DFT results

Calculations on Chevrel-type Mo6CdS8 with r2SCAN yield a L* of 71, an a* (CIELAB colour) of 6, a CIE b* of -3 and a C* (CIELAB color) of 6.
Calculations on hexagonal In3Pt2PdY3 (No. 189) with r2SCAN yield a L* of 76, an a* (CIELAB colour) of -5, a CIE b* of 2 and a C* (CIELAB color) of 5.
Calculations on orthorhombic Al4ZnAg3 (No. 71) with r2SCAN yield a L* of 87, an a* (CIELAB colour) of -1, a CIE b* of -1 and a C* (CIELAB color) of 1.
With r2SCAN, we obtain for MoSi2-type CuHf2 (No. 139) a L* of 77, an a* (CIELAB colour) of -1, a CIE b* of -2 and a C* (CIELAB color) of 2.
Calculations on monoclinic Al2Zn7Ag3 (No. 10) with r2SCAN yield a L* of 91, an a* (CIELAB colour) of 0.00, a CIE b* of 0.00 and a C* (CIELAB color) of 0.00.
Calculations on tetragonal Ga2CuRu (No. 123) with r2SCAN yield a L* of 75, an a* (CIELAB colour) of 5, a CIE b* of 5 and a C* (CIELAB color) of 7.
Calculations on orthorhombic TaZr2Mg (No. 47) with r2SCAN yield a L* of 80, an a* (CIELAB colour) of 0.00, a CIE b* of 2 and a C* (CIELAB color) of 2.
Calculations on tetragonal Zn8Cu4Ca (No. 139) with r2SCAN yield a L* of 89, an a* (CIELAB colour) of -1, a CIE b* of 6 and a C* (CIELAB color) of 6.
With r2SCAN, we obtain for orthorhombic Ni5Mg7Ca (No. 44) a L* of 79, an a* (CIELAB colour) of 7, a CIE b* of -5 and a C* (CIELAB color) of 9.
With r2SCAN+rVV10, we obtain for monoclinic BiTl3Te (No. 11) a L* of 78, an a* (CIELAB colour) of 0.00, a CIE b* of -2 and a C* (CIELAB color) of 2.
With r2SCAN, we obtain for cubic Pd20Ca3Si6 (No. 225) a L* of 77, an a* (CIELAB colour) of 5, a CIE b* of 5 and a C* (CIELAB color) of 7.
Calculations on monoclinic La6SiSe2S3 (No. 12) with r2SCAN+rVV10 yield a L* of 57, an a* (CIELAB colour) of 5, a CIE b* of 6 and a C* (CIELAB color) of 8.
With r2SCAN, we obtain for orthorhombic V2P (No. 62) a L* of 79, an a* (CIELAB colour) of 2, a CIE b* of 1 and a C* (CIELAB color) of 2.
With r2SCAN, we obtain for tetragonal Pd2Ni5Cr (No. 139) a L* of 87, an a* (CIELAB colour) of 0.00, a CIE b* of 4 and a C* (CIELAB color) of 4.
Calculations on monoclinic InPd2Y2 (No. 15) with r2SCAN yield a L* of 79, an a* (CIELAB colour) of 2, a CIE b* of 15 and a C* (CIELAB color) of 15.
With r2SCAN, we obtain for tetragonal CuMgGe (No. 139) a L* of 75, an a* (CIELAB colour) of 2, a CIE b* of 5 and a C* (CIELAB color) of 6.